Calculations on In3AlS6 (space group R3) with HSE06 yield a volume of 20.8 Å³/atom.
Calculations on Pt2Mo-type MoNi2 with LDA yield a volume of 11.5 Å³/atom.
Calculations on MgLi2SiSe4 (space group Pmn21) with HSE06 yield a calculated direct band gap of 3.490 eV, a polycrystalline shear modulus in the Voigt-Reuss-Hill approximation of 15.58 GPa, a VRH-averaged elastic modulus E of 40.86 GPa, a Poisson's ratio (Voigt–Reuss–Hill average) of 0.312, a v_L (polycrystal) of 4.118 km/s and a polycrystalline transverse sound velocity of 2.154 km/s.
Calculations on SnZn4S5 (space group Imm2) (on the lattice of SnZn4Se5) with MACE-MPA-0 (machine-learned potential) yield a frequency of the lowest Γ-point optical mode (negative values denote imaginary frequencies) of -80.70 1/cm.